| Compound | Case | Functional | Remark | Result |
|---|---|---|---|---|
| the gas-phase dissociative ionization e⁻ + MnMe(CO)2 → MnMe(CO)⁺ + CO + 2 e⁻ | - | ωB97M-V//ωB97X-D3(BJ) | not checked against measurements | thermodynamic energy threshold E$_{thr}$ at 0 K 7.02 eV |
| calcium- and germanium-codoped wurtzite AlN, with 16.7% and 16.7% of cation sites occupied, respectively | stress-free, one quasi-random Al32Ca8Ge8N48 cell, single domain | DFT-PBEsol | the same calculation in r2SCAN+rVV10 missed its lab check | piezo coefficient d33 6.8 pm/V; piezo coefficient d31 -3.1 pm/V; piezo coefficient d15 -4.7 pm/V; d33,f (clamped film, along c) 4.55 pm/V |
| [GaF$_{3}$(H$_{2}$O)$_{3}$] species in an aqueous medium | octahedral, singlet | B3LYP-D4/C-PCM with no outer waters | - | internuclear distance of the Ga–F bond 1.855 Å; length of the shortest Ga–OH₂ bond 2.079 Å; longest Ga–OH2 bond length 2.132 Å |
| single interstitial Al atom in a-W$_{64}$B$_{20}$N$_{16}$ | relaxed from the largest voids, mean over sites | DFT-r2SCAN | this method missed its lab check; a learned potential made the glass; other atoms move most in some hops; single hops understate the barrier to diffusion | single-hop diffusion barrier, easiest hop 1.42 eV; dissolution energy at the saddle point of the lowest-barrier hop, relative to bulk Al 1.80 eV |
| polar o-HfO$_{2}$ co-doped with cation-site V (3.12%) and anion-site N (1.56%) | stress-free, one quasi-random Hf31VO63N cell, uniform polarization reversal with the polar and spacer layers swapping roles | DFT (LDA) | not checked against measurements | polarization reversal barrier 118.8 meV per formula unit; ΔE(reversed − initial), same dopant site occupancy 10.1 meV per formula unit; P$_{s}$ along c (ΔP/2) 55.8 μC cm⁻² |
| H atom transfer from adsorbed CH$_{3}$NH$_{2}$ to the Al-terminated Al$_{3}$Ti(110) surface, leaving CH$_{3}$NH* | - | RPBE//rev-vdW-DF2 | - | activation barrier relative to the adsorbed reactant 1.35 eV; E$_{a}$,app (from the gas-phase reactant) 0.77 eV |
| CHCCH adsorbed on the Co/Si termination of CoSi$_{2}$(110) | - | rev-vdW-DF2 | this method missed its lab check | ΔE$_{form}$ (ref. CH$_{4}$(g) and H$_{2}$(g)) 4.03 eV |
| gas-phase reaction Se(NiPr2)2 → SeH(NiPr2) + iPrN=CMe2 | - | ωB97M-V//PBE0-D3(BJ) | not checked against measurements; unsure, as CCSD(T) disagrees | ΔH‡ (298 K), one step 186.7 kJ mol⁻¹; ΔG‡ (298 K, 1 bar), one step 187 kJ mol⁻¹; ΔG‡ (500 K, 1 bar), one step 188 kJ mol⁻¹; ΔG‡ (700 K, 1 bar), one step 188 kJ mol⁻¹ |